Computed values

monoclinic Bi3InS6 [P21/m] was studied in DD-RSH-CAM with spin-orbit coupling, where its calculated excess of the least direct gap over the band gap by DD-RSH-CAM equals 0.00 eV.
Within DD-RSH-CAM with spin-orbit coupling, hexagonal BaSn3O4 [P-62c] is found to have a calculated excess of the least direct gap over the band gap by DD-RSH-CAM of 0.00 eV.
SrCaGe [Pnma] was studied in DD-RSH-CAM with spin-orbit coupling, where its calculated excess of the least direct gap over the band gap by DD-RSH-CAM equals 0.02 eV.
Within DD-RSH-CAM with spin-orbit coupling, LiAgGa2Te4 [I-4] is found to have a calculated excess of the least direct gap over the band gap by DD-RSH-CAM of 0.00 eV.
Within DD-RSH-CAM with spin-orbit coupling, tetragonal Cs2MgSnTe4 [I-42m] is found to have a calculated excess of the least direct gap over the band gap by DD-RSH-CAM of 0.62 eV.
PbFCl-type PrOCl [P4/nmm] was studied in DD-RSH-CAM (remark: 4f levels left out), where its calculated excess of the least direct gap over the band gap by DD-RSH-CAM equals 0.00 eV.
Within DD-RSH-CAM with spin-orbit coupling, monoclinic tricalcium tungstate [P21/c] is found to have a calculated excess of the least direct gap over the band gap by DD-RSH-CAM of 0.19 eV.
trigonal Mg3SeS2 [P-3m1] was studied in DD-RSH-CAM with spin-orbit coupling, where its calculated excess of the least direct gap over the band gap by DD-RSH-CAM equals 0.87 eV.
Within DD-RSH-CAM with spin-orbit coupling, monoclinic RbZnCl3 [P21] is found to have a calculated excess of the least direct gap over the band gap by DD-RSH-CAM of 0.00 eV.
Within DD-RSH-CAM with spin-orbit coupling, Cs3GeTe3 [C2/c] is found to have a calculated excess of the least direct gap over the band gap by DD-RSH-CAM of 0.00 eV.
chalcopyrite zinc silicon phosphide was studied in DD-RSH-CAM with spin-orbit coupling, where its calculated excess of the least direct gap over the band gap by DD-RSH-CAM equals 0.00 eV.
Within DD-RSH-CAM with spin-orbit coupling, Ag2BeGeS4 [I-4] is found to have a calculated excess of the least direct gap over the band gap by DD-RSH-CAM of 0.00 eV.
Within DD-RSH-CAM with spin-orbit coupling, Na2Y2(PO4)2(SO4) [Cc] is found to have a calculated excess of the least direct gap over the band gap by DD-RSH-CAM of 0.00 eV.
wurtzite-derived zinc antimony nitride was studied in DD-RSH-CAM with spin-orbit coupling, where its calculated excess of the least direct gap over the band gap by DD-RSH-CAM equals 0.00 eV.
trigonal InGeTe3 [P-31m] was studied in DD-RSH-CAM with spin-orbit coupling, where its calculated excess of the least direct gap over the band gap by DD-RSH-CAM equals 0.14 eV.
hexagonal CaIn2P2 [P63/mmc] was studied in DD-RSH-CAM with spin-orbit coupling, where its calculated excess of the least direct gap over the band gap by DD-RSH-CAM equals 0.08 eV.